Calculated properties

We ran Boltzmann equation in r2SCAN+rVV10 on Ca2CdSe3 (space group Cc) and found that its Wigner coherence term as a fraction of the total lattice thermal conductivity at room temperature (r2SCAN, Boltzmann transport) is 9.00 %, its κL anisotropy (max/min) at room temperature from the r²SCAN phonon BTE is 1.22, its lowest directional κL at room temperature (r2SCAN, phonon BTE) is 1.56 W/mK, its mean phonon Γ/ω at room temperature (r2SCAN BTE) is 2.40 % and its r²SCAN+rVV10 κl,avg at room temperature is 1.75 W/mK.